KCrOsO6 (P312), (11-20) surface, 7.6 Å film
functional: r2SCAN
remark: not the ground state
ionization potential (IP): 5.94 eV

Y₂CS (P6₃/mmc), (11-20) face, t_film = 3.7 Å
functional: r2SCAN
ionization potential (IP): 3.26 eV